Crystal & Space group & Theory & Volume [A^3/atom] \\
\hline
monoclinic MoRu6 & #12 & GFN1-xTB (tight binding) & 14.9 \\
hexagonal Mg2PdAl & #194 & HISS & 18.0 \\